Simulation summary

DFT-LDA predicts that a neutral vacancy on the C sublattice (VC) (next to 3 C) in GeSiC3 (Cm) (50 atoms/cell) has a D(E) averaged from about 0.4 eV below to about 0.4 eV above EF of 0.159 states/eV per atom.

PBEsol+SOC predicts that UMoB4 (Cmmm) has a D(E) averaged from about 0.4 eV below to about 0.4 eV above EF of 0.820 states/eV per atom and a maximum absolute site-resolved orbital moment m_orb of 0.201 μB.